First-principles data

GeSi₃ (space group P6̄m2) was studied in LDA, where its theoretical band gap equals 0.27 eV.

Within HLE17, HfSi2GeSe8 (space group Cmm2) is found to have a theoretical band gap of 0.00 eV.

Within QSGW, In₂Ga₂P₃As (space group Fmm2) is found to have a theoretical band gap of 1.74 eV.

YLuRu4Ge2Si2 (space group Amm2) was studied in HSE06, where its theoretical band gap equals 0.00 eV.

Rb₂HgGeSe₄ (space group I4̄2m) (-1.5% biaxial strain in (100), no Poisson relaxation) was studied in LDA, where its theoretical band gap equals 1.43 eV.

Within HISS, LaIn₂BiTe₄ (space group P2/m) ((001) plane strained biaxially by +3.6%) (remark: doubtful: so small a gap may close between the k-points) is found to have a theoretical band gap of 0.02 eV.

Mg4SSe2Te (space group P-4m2) (-0.8% uniaxial strain along [110]) was studied in r2SCAN0, where its theoretical band gap equals 3.76 eV.

FeRhNi4 (space group Amm2) was studied in HISS, where its theoretical band gap equals 0.00 eV.

MgAg₂SnS₄ (space group P4̄2m) (-3% biaxial strain in (001), no Poisson relaxation) was studied in r2SCAN, where its theoretical band gap equals 1.03 eV.

Within PBEsol+SOC, Zr2Co2NiPd (space group C2/m) is found to have a theoretical band gap of 0.00 eV.

Ba₂MgCdZn₂Se₆ (space group C2/m) ((010) plane strained biaxially by -1.6%) was studied in HSE06, where its theoretical band gap equals 2.70 eV.

GaAl₃N₃P (space group Amm2) (uniaxial strain ε = -1% along [010]) was studied in r2SCANh, where its theoretical band gap equals 0.52 eV.

Within HISS, Cd₄PbS₄Se (space group R3m) is found to have a theoretical band gap of 2.11 eV.

Au₂PtZn₄ (space group R3̄m) was studied in r2SCAN, where its theoretical band gap equals 0.00 eV.

CuC₂N₂Se₂ (space group P1̄) (same cell size and shape as CuC₂N₂S₂) was studied in r2SCAN+D4, where its theoretical band gap equals 0.27 eV.

Mg₄Sc₄ZnCu (space group Cmmm) was studied in SCAN+rVV10, where its theoretical band gap equals 0.00 eV.

MnRhPtGa (space group F4̄3m) was studied in rSCAN, where its theoretical band gap equals 0.00 eV.

Rb₂LaScS₄ (space group P3̄m1) was studied in WC, where its theoretical band gap equals 2.03 eV.

ZrTi₃S₇Se (space group P3m1) was studied in optB88-vdW, where its theoretical band gap equals 0.00 eV.

Within MS-B86bl, Cu₃In (space group P6₃/mmc) is found to have a theoretical band gap of 0.00 eV.

Within r2SCAN0, In4AsPSb2 (space group Cm) (+1.2% shear strain between [010] and [100]) is found to have a theoretical band gap of 1.23 eV.

Within LDA, Cs2MgSiTe4 (space group I-42m) is found to have a theoretical band gap of 1.47 eV.

Within r2SCAN, WMo₂C₃ (space group Cm) is found to have a theoretical band gap of 0.00 eV.

Within HISS, CdSnPAs (space group I2₁2₁2₁) is found to have a theoretical band gap of 1.16 eV.

LaAlSeS (space group Pm) ((001) plane strained biaxially by +0.8%) was studied in HSE06, where its theoretical band gap equals 0.78 eV.

Within HSE06, γ''-NbNi3 (space group I4/mmm) (+2% uniaxial strain along [001], other dimensions held) is found to have a theoretical band gap of 0.00 eV.

K₂TlInBr₄ (space group P2/m) was studied in evGW@r2SCAN, where its theoretical band gap equals 5.07 eV.

Ba₂MgSbO₆ (space group Fm3̄m) was studied in HSE06, where its theoretical band gap equals 0.00 eV.

MgB₂GeN₄ (space group I4̄2m) (uniaxial strain ε = +2.4% along [100]) was studied in evGW0@r2SCAN, where its theoretical band gap equals 4.56 eV.

AlZr₂Ti (space group P4/mmm) was studied in N12-SX, where its theoretical band gap equals 0.00 eV.

Within MGGAC, Fe₃CoNi₂ (space group P4/mmm) is found to have a theoretical band gap of 0.00 eV.

BeZnSeTe (space group Pmm2) was studied in DD-r2SCANH, where its theoretical band gap equals 2.63 eV.